First-principles data

r2SCAN+rVV10 run on Ru(0001), with a quarter layer of O in hcp hollows (2×2), Ga atom (in ClGa; bonded to Cl, and to 3 Ru of the surface) of reacted GaCl3 (split into ClGa (on Ru) and 2 × Cl (on Ru)), coverage 0.99 per nm² (remark: other products may be lower) finished: interatomic distance between bonded Ga and Cl atoms = 2.11 Å, shortest adsorbate–surface Ga–Ru distance = 2.38 Å, maximum bond length r_max(Ga–Ru_surf) = 2.75 Å, vertical distance above the highest heavy atom of the adsorbate-free surface = 0.9 Å